Computed values

[vdW-DF2] cubic InMn4NiSe8 (F-43m) (remark: doubtful): formation energy = -0.44 eV/atom
[RPA@r2SCAN] orthorhombic LaAs2 (Cmmm) (remark: doubtful: it includes the strain energy of another functional's geometry): formation energy = -1.02 eV/atom